| formula | system | theory | result |
|---|---|---|---|
| gaseous Ir(cod)⁺ | singlet, cation of: (1,5-cyclooctadiene)iridium | ωB97X-D3(BJ) | shortest Ir-C distance (center to ligand) 2.044 Å; longest Ir-C distance (center to ligand) 2.060 Å |
| gaseous IrCp(N2)⁺ | doublet, cation of: (cyclopentadienyl)(dinitrogen)iridium | ωB97X-D3(BJ) | shortest Ir-C distance (center to ligand) 2.124 Å; longest Ir-C distance (center to ligand) 2.217 Å; Ir-N distance (center to ligand) 2.018 Å; Cp-Ir-N angle 138 degrees |
| gaseous IrCp(thf)⁺ | doublet, cation of: (cyclopentadienyl)(tetrahydrofuran)iridium | ωB97X-D3(BJ) | shortest Ir-C distance (center to ligand) 2.105 Å; longest Ir-C distance (center to ligand) 2.256 Å; Ir-O distance 2.042 Å; Cp-Ir-O angle 152 degrees |
| gaseous Ir(allyl)(CO)⁻ | doublet, anion of: (allyl)(carbonyl)iridium | ωB97X-D3(BJ) | shortest Ir-C distance (center to ligand) 1.822 Å; longest Ir-C distance (center to ligand) 2.215 Å; C-Ir-allyl angle 139 degrees |
| gaseous IrCp(N2) | name: (cyclopentadienyl)(dinitrogen)iridium | ωB97X-D3(BJ) | shortest Ir-C distance (center to ligand) 2.176 Å; longest Ir-C distance (center to ligand) 2.278 Å; Ir-N distance (center to ligand) 1.942 Å; Cp-Ir-N angle 144 degrees |
| gaseous Ir(MeCp)(C4H6) | name: (butadiene)(methylcyclopentadienyl)iridium | ωB97X-D3(BJ) | shortest Ir-C distance (center to ligand) 2.111 Å; longest Ir-C distance (center to ligand) 2.254 Å; C4H6-Ir-MeCp angle 174 degrees |
| gaseous IrCp(CO)(py) | py: pyridine | PBE0-D3(BJ) | shortest Ir-C distance (centre to ligand) 1.810 Å; longest Ir-C distance (centre to ligand) 2.307 Å; Ir-N distance (centre to ligand) 2.044 Å; intrinsic atomic orbital charge on the central Ir 0.56 e; Bader charge on the central Ir 0.53 e |
| gaseous IrMe(CO)3⁻ | doublet, anion of: tricarbonyl(methyl)iridium | ωB97X-D3(BJ) | shortest Ir-C distance (center to ligand) 1.877 Å; longest Ir-C distance (center to ligand) 2.166 Å; smallest C-Ir-C angle 85 degrees; largest C-Ir-C angle 180 degrees |